With r2SCAN+rVV10, we obtain for P42/nmc tetragonal ZrO2, La on 6.25% of cation sites, compensating O vacancies on 1.56% of O sites (coherent with the (001) plane of the polar phase at 0% biaxial strain, in its own most stable orientation, one SQS supercell (Zr30La2O63)) a mean Born effective charge of La of 4.27 e, a mean Born effective charge of Zr of 5.40 e and a mean Born effective charge of O of -2.71 e.

With r2SCAN+rVV10, we obtain for 6.25 cat.% La + 6.25 cat.% Ga co-doped tetragonal ZrO2 (P42/nmc) with compensating O vacancies on 3.12% of O sites (fully relaxed Zr28La2Ga2O62 supercell, one special quasi-random structure) (remark: the tetragonal cell is distorted, and is tetragonal only on average) a mean Born effective charge of La of 4.22 e, a mean Born effective charge of Zr of 5.35 e, a mean Born effective charge of Ga of 3.14 e and a mean Born effective charge of O of -2.65 e.

With r2SCAN+rVV10, we obtain for (La, Nb) co-doped monoclinic ZrO2 (P21/c) with 12.5% La and 12.5% Nb on the cation sites (fully relaxed Zr24La4Nb4O64 supercell, one special quasi-random structure) a mean Born effective charge of La of 4.32 e, a mean Born effective charge of Zr of 5.37 e, a mean Born effective charge of Nb of 6.34 e and a mean Born effective charge of O of -2.68 e.

Calculations on polar orthorhombic (Pca21) HfO2 with La on 12.5% of the cation sites, Ge on 6.25% of the cation sites and compensating vacancies on 3.12% of the O sites (stress-free, one quasi-random Hf26La4Ge2O62 cell) with r2SCAN+rVV10 (remark: the polar phase is strongly distorted; the cell is held, and may deform if free) yield a mean Born effective charge of La of 4.28 e, a mean Born effective charge of Hf of 5.17 e, a mean Born effective charge of Ge of 4.08 e and a mean Born effective charge of O of -2.57 e.